DFT results

Task: estimate the r²SCAN+rVV10 result for an isolated Ir adatom on Ta(110) under 3% biaxial compressive strain.
Answer: distance to the closest Ta atom at the energetically most favorable site 2.45 Å, vertical distance above the outermost atom of the clean surface, at the minimum-energy site 1.77 Å, Bader charge at the preferred adsorption site -1.18 e and absolute Hirshfeld spin moment of the adatom at its most stable site 0.00 μ_B